DFT results

Bi4 Mg5 Sr1 (space group P-3m1, no. 164) | PBE0 | theoretical widest gap near the Fermi level 1.144 eV | theoretical gap between filled and empty levels 1.144 eV
Rb2PuCl6 (space group P-3m1), Bi substituting for Pu, 25% Bi | HSE06 | theoretical widest gap near the Fermi level 2.638 eV | net spin moment of the cell 11 μB | largest spin moment on one atom 4.231 μB
tetragonal zirconium dioxide, $\mathrm{Rh_{Zr}}$ center, substituted fraction x = 1/16 | HSE06 | theoretical widest gap near the Fermi level 2.398 eV | theoretical gap between filled and empty levels 2.398 eV | net spin moment of the cell 1 μB | largest spin moment on one atom 0.640 μB; vs measured: undoped ZrO2 (tetragonal, P42/nmc): band gap 5.8 eV
As2 Cl1 Cu2 F9 (space group P1, no. 1), dopants close together | r2SCANh (remark: not the ground state; doubtful) | theoretical widest gap near the Fermi level 2.975 eV
Ca1 Cl3 In1 (space group Cmcm, no. 63), neutral $\mathrm{V_{Cl}}$ center (site 2 of 2), 30-site supercell | rVV10 | theoretical widest gap near the Fermi level 2.408 eV | theoretical gap between filled and empty levels 0.253 eV
Mg3Nb6O11 (space group P-3m1), V substituting for Mg (4-fold site), 1 in 6 | HSE06 (remark: doubtful: the moment doesn't fit the electron count, so bands are partly filled on this k-mesh) | theoretical widest gap near the Fermi level 0.595 eV | theoretical gap between filled and empty levels 0.000 eV | net spin moment of the cell 1.5 μB | largest spin moment on one atom 1.831 μB
Cd1 Mg1 O3 Zn1 (space group C2/m, no. 12) | r2SCANh | theoretical widest gap near the Fermi level 2.105 eV | theoretical gap between filled and empty levels 2.105 eV
anti-CdCl2-type caesium oxide | HSE06 | theoretical widest gap near the Fermi level 1.956 eV | theoretical gap between filled and empty levels 1.956 eV; vs measured: band gap 2.0 eV (approximate)